{"formula": "C on Si's site near the interface of SiO2 on the polar faces of 4H-SiC (model 3)", "case": "1.7 Å into the amorphous SiO2 from interface 1, the Si face, (0001), of 4H-SiC against SiO2, at a site bonded to 4 O", "xc": "HSE06", "remark": "one site in one model; shallow levels aren't counted", "stable charge across the gap of 4H-SiC [e]": 0.00}